DFT results

RPBE//rev-vdW-DF2 gives SiBrCH3 adsorbed on the Si-terminated TiSi(210) surface (b < c < a) (remark: the same calculation in rev-vdW-DF2 missed its lab check) a formation energy ΔEf with respect to gaseous CH4, SiH4, HBr and H2 of -0.61 eV.
rev-vdW-DF2 gives an adlayer of acac on Ru(10-15) (1.69 nm² cell, acac: acetylacetonate) a work function of the adsorbate-covered surface at 2.4 per nm² of 3.75 eV, an average Bader charge per adsorbate at a coverage of 2.4 nm⁻² of -0.81 e, a work function of the adsorbate-covered surface at 3.0 per nm² of 3.16 eV, an average Bader charge per adsorbate at a coverage of 3.0 nm⁻² of -0.76 e, a work function of the adsorbate-covered surface at 4.1 per nm² of 3.33 eV and an average Bader charge per adsorbate at a coverage of 4.1 nm⁻² of -0.68 e.
LAK on r2SCAN geometries predicts that a Zn atom (bonded to 4 O; 3.28 Å from the defect) at an O vacancy (charge 0; the missing O was bonded to 3 In and 1 Ga; nearest metals In at 1.7 Å, Ga at 1.8 Å, In at 2.4 Å, In at 2.6 Å and Zn at 3.3 Å) in a-InGaZnO4 at a low density of 5.53 g/cm³ (remark: such values missed their lab check; a learned potential made the glass; the sign means little, as η is near 1) has a QCC C_Q for Zn-67 of -24.3 MHz.
HSE06 on r2SCAN+rVV10 geometries gives an isolated slab with 2 metal-atom layers built from bulk ferroelectric Pca21 Hf0.5Zr0.5O2 in the (001) orientation (polar axis c, Hf and Zr in alternate planes, with 1 × (OH⁻ added on the positive face and H⁺ added on the negative face) per 26 Å² cell) (remark: not checked against measurements; it may have no barrier to the lower form; only metastable) a surface energy σ (mean of both faces, relative to the crystal and free H2O at 0 K) of 1.1 J/m^2 and a formation energy relative to monoclinic P21/c bulk and gas-phase H2O at 0 K of 957.8 meV per cation.